A neutral As monovacancy (site 3 of 3) in AlBAs2 [I2_12_12_1, #24] (periodic cell with 32 atoms) was studied in r2SCAN, where its net spin magnetic moment per cell equals 0.999 μ_B and its largest on-site spin moment equals 0.187 μ_B.
the hcp Co (10-10) surface (film thickness 8.5 Å) was studied in PBEsol, where its total magnetic moment per atom equals 1.7 μB per atom.